DFT results

Task: estimate the PBEsol (partly with r2SCAN force constants) + T-matrix and Boltzmann transport result for substitutional hafnium on the carbon site in 4H-silicon carbide (4H phase, hexagonal carbon site, charge state 0, Hf displaced on relaxation as in a vacancy-interstitial pair, defect density 1e20 cm^-3, averaged over crystal directions) (remark: the same calculation in r2SCAN missed its lab check; from a small supercell, whose images affect the defect strongly; rough, as it relaxed to another structure than r2SCAN's; that move may be an artifact of one k-point; rough, as its distortion may be an artifact of one k-point).
Answer: κ_lat at room temperature with the defects modeled as pure mass disorder 128 W/(m K) and κ_lat at room temperature with the defect modeled as a pure force-constant perturbation 131 W/(m K)